Simulation summary

- bare β-Si3N4(0001), surface N atom (bonded to 2 Si, and to C of the adsorbate; 0.3 Å below the adsorbate-free surface's top heavy atom) beside intact adsorbed hexafluorobutadiene, coverage 0.67 per nm²: r²SCAN+rVV10 (remark: the surface is metastable, as it has a lower form; at best metastable, as a reacted form is lower) minimum N–Si bond length 1.70 Å, largest bonded N–Si distance 1.78 Å, surface–adsorbate N–C bond length 1.43 Å
- P42/nmc-phase ZrO$_{2}$ whose cation sites are 6.25% Nd and whose O sites are 1.56% vacant, the vacancies compensating the dopant, clamped to the polar phase's (111) plane at -2% biaxial strain, in its own lowest orientation, one quasi-random Zr30Nd2O63 cell: r²SCAN (remark: not checked against measurements; the tetragonal cell is distorted, and is tetragonal only on average) minimum pseudocubic lattice parameter 5.104 Å, intermediate pseudocubic lattice parameter 5.139 Å, length of the longest pseudocubic cell edge 5.207 Å